{"compound": "LaAg3Al", "space_group": "Cm", "method": "LDA", "remark": "doubtful: it includes the strain energy of another functional's geometry", "heat of formation [eV per atom]": -0.25}
{"compound": "La2Al2Se3S", "space_group": "Cm", "method": "BEEF-vdW", "heat of formation [eV per atom]": -1.42}
{"compound": "Sc3CuZn3Si2", "space_group": "P-62m", "method": "PBEsol", "heat of formation [eV per atom]": -0.63}
{"compound": "Nb4InAlC2", "space_group": "P-6m2", "method": "SCAN", "heat of formation [eV per atom]": -0.57}